Calculated properties

crystal; symmetry; system; method; remark; result
ordered AlSb0.75As0.25; P-43m, #215; Cl on the As site (Cl_As), ordered alloy, elemental reference states for all atomic chemical potentials; HSE06; not checked against measurements; "formation energy with Fermi level in mid gap 1.30 eV; most stable charge with Fermi level in mid gap 2 e; formation energy with Fermi level at valence band top (charge +2) -0.12 eV; formation energy with Fermi level at valence band top (charge 0) 1.57 eV"
MgZnO2; Pmc21; interstitial F, an ordered alloy, with the pure elements as reservoirs; HSE06; "a lower state may be missing; not checked against measurements"; "formation energy with Fermi level in mid gap -0.55 eV; most stable charge with Fermi level in mid gap -1 e; formation energy with Fermi level at valence band top (charge -1) 1.39 eV"
cubic zinc sulphide; -; Au on the Zn site (Au_Zn), chemical potentials referenced to the elemental phases; r2SCAN with HSE06 band edges; not checked against measurements; "formation energy with Fermi level in mid gap 2.68 eV; most stable charge with Fermi level in mid gap -1 e"
ordered Ga0.25Al0.75P; P-43m, #215; B on the Al site (B_Al), ordered alloy, elemental reference states for all atomic chemical potentials; HSE06; not checked against measurements; "formation energy with Fermi level in mid gap 1.91 eV; most stable charge with Fermi level in mid gap 0.00 e; formation energy with Fermi level at valence band top (charge 0) 1.91 eV"
cubic SrTiO3; Pm-3m; interstitial K, with the pure elements as reservoirs; rev-vdW-DF2 with HSE06 band edges; "a lower state may be missing; not checked against measurements"; "formation energy with Fermi level in mid gap 4.14 eV; most stable charge with Fermi level in mid gap 1 e"
Al2SbAs; P-4m2; interstitial Au, an ordered alloy, with the pure elements as reservoirs; r2SCAN+rVV10 with HSE06 band edges; "a lower state may be missing; not checked against measurements"; "formation energy with Fermi level in mid gap 1.54 eV; most stable charge with Fermi level in mid gap 1 e"
silicon carbodiimide nitride (Si2CN4); Aea2, #41; Pb on the C site (Pb_C), chemical potentials referenced to the elemental phases; r2SCAN with HSE06 band edges; "not converged with the cell's size; not checked against measurements"; "formation energy with Fermi level in mid gap 4.99 eV; most stable charge with Fermi level in mid gap -1 e"
luzonite Ga0.75Al0.25As; P-43m, #215; Bi on the Ga site (Bi_Ga), ordered alloy, elemental reference states for all atomic chemical potentials; rev-vdW-DF2 with HSE06 band edges; not checked against measurements; "formation energy with Fermi level in mid gap 2.38 eV; most stable charge with Fermi level in mid gap 0.00 e"
2H-molybdenum diselenide; P63/mmc, #194; Rh on the Mo site (Rh_Mo), chemical potentials referenced to the elemental phases; rev-vdW-DF2 with HSE06 band edges; not checked against measurements; "formation energy with Fermi level in mid gap 2.91 eV; most stable charge with Fermi level in mid gap 0.00 e"
hafnon (hafnium orthosilicate); -; Au on the Si site (Au_Si), chemical potentials referenced to the elemental phases; HSE06; not checked against measurements; "formation energy with Fermi level in mid gap 11.85 eV; most stable charge with Fermi level in mid gap -1 e; formation energy with Fermi level at valence band top (charge +1) 12.24 eV; formation energy with Fermi level at valence band top (charge 0) 13.42 eV; formation energy with Fermi level at valence band top (charge -1) 15.47 eV; formation energy with Fermi level at valence band top (charge -2) 19.18 eV"
ordered Mg0.5Zn0.5Se; P-4m2, #115; F interstitial (F_i), ordered alloy, elemental reference states for all atomic chemical potentials; HSE06; "a lower state may be missing; not checked against measurements"; "formation energy with Fermi level in mid gap -2.79 eV; most stable charge with Fermi level in mid gap -1 e; formation energy with Fermi level at valence band top (charge +1) -2.93 eV; formation energy with Fermi level at valence band top (charge -1) -1.32 eV"
rhombohedral LAO; R-3c, #167; Pt on the La site (Pt_La), chemical potentials referenced to the elemental phases; rev-vdW-DF2 with HSE06 band edges; not checked against measurements; "formation energy with Fermi level in mid gap 10.77 eV; most stable charge with Fermi level in mid gap -1 e"
Al7BN8; Cm, #8; Si on the N site (Si_N), ordered alloy, Wyckoff position 2a, neighbors: 1 B + 3 Al, mean distance 1.83 Å, elemental reservoirs; rev-vdW-DF2 with HSE06 band edges; not checked against measurements; "formation energy with Fermi level in mid gap 8.07 eV; most stable charge with Fermi level in mid gap 0.00 e"
YAG (yttrium aluminum garnet); Ia-3d, #230; Er on the Al site (Er_Al), Wyckoff 16a site with 6 O neighbours, mean distance 1.92 Å, chemical potentials set to the elemental phases; r2SCAN with HSE06 band edges; "not converged with the cell's size; the guest's 4f shell is frozen; not checked against measurements"; "formation energy with Fermi level in mid gap -0.11 eV; most stable charge with Fermi level in mid gap 0.00 e"
rhombohedral Bi2Se3; R-3m; interstitial O, with the pure elements as reservoirs; r2SCAN+rVV10 with HSE06 band edges; "a lower state may be missing; not checked against measurements"; "formation energy with Fermi level in mid gap -0.19 eV; most stable charge with Fermi level in mid gap 0.00 e"
ordered In0.25Al0.75P; P-43m, #215; Nb on the Al site (Nb_Al), ordered alloy, elemental reference states for all atomic chemical potentials; HSE06; "a hybrid suits this metal reservoir poorly; not checked against measurements"; "formation energy with Fermi level in mid gap 1.91 eV; most stable charge with Fermi level in mid gap 0.00 e; formation energy with Fermi level at valence band top (charge +2) 0.63 eV; formation energy with Fermi level at valence band top (charge +1) 0.88 eV; formation energy with Fermi level at valence band top (charge 0) 1.91 eV; formation energy with Fermi level at valence band top (charge -1) 4.22 eV"
ordered ZnSe0.25S0.75; P-43m, #215; La on the Zn site (La_Zn), ordered alloy, elemental reference states for all atomic chemical potentials; r2SCAN with HSE06 band edges; "not converged with the cell's size; not checked against measurements"; "formation energy with Fermi level in mid gap -1.65 eV; most stable charge with Fermi level in mid gap 1 e"
ordered AlSb0.125As0.875; F-43m, #216; C on the Sb site (C_Sb), ordered alloy, elemental reference states for all atomic chemical potentials; HSE06; not checked against measurements; "formation energy with Fermi level in mid gap 0.92 eV; most stable charge with Fermi level in mid gap -1 e; formation energy with Fermi level at valence band top (charge -1) 1.75 eV"
ordered In0.5Al0.5P; P-4m2, #115; N on the P site (N_P), chemical potentials referenced to the elemental phases; rev-vdW-DF2 with HSE06 band edges; not checked against measurements; "formation energy with Fermi level in mid gap 0.34 eV; most stable charge with Fermi level in mid gap 0.00 e"
rhombohedral BaTiO3; R3m; Y on Ba's site, with the pure elements as reservoirs; HSE06; "a hybrid suits this metal reservoir poorly; not checked against measurements"; "formation energy with Fermi level in mid gap -1.69 eV; most stable charge with Fermi level in mid gap 1 e; formation energy with Fermi level at valence band top (charge +1) -3.77 eV"
rock-salt lead(II) sulfide; -; Au interstitial (Au_i), chemical potentials referenced to the elemental phases; HSE06; "a lower state may be missing; not checked against measurements"; "formation energy with Fermi level in mid gap 1.55 eV; most stable charge with Fermi level in mid gap 1 e; formation energy with Fermi level at valence band top (charge +1) 1.15 eV"
BiSbTe3; P2/m, #10; Mg interstitial (Mg_i), ordered alloy, elemental reference states for all atomic chemical potentials; HSE06; "an unsure finite-size correction; a lower state may be missing; not checked against measurements"; "formation energy with Fermi level in mid gap -0.93 eV; most stable charge with Fermi level in mid gap 2 e; formation energy with Fermi level at valence band top (charge +2) -1.56 eV"
wurtzite beryllia; -; Rh on the Be site (Rh_Be), chemical potentials referenced to the elemental phases; r2SCAN with HSE06 band edges; not checked against measurements; "formation energy with Fermi level in mid gap 9.07 eV; most stable charge with Fermi level in mid gap 0.00 e"
zinc-blende aluminium phosphide; -; Mn interstitial (Mn_i), chemical potentials referenced to the elemental phases; rev-vdW-DF2 with HSE06 band edges; "a lower state may be missing; not checked against measurements"; "formation energy with Fermi level in mid gap 1.65 eV; most stable charge with Fermi level in mid gap 1 e"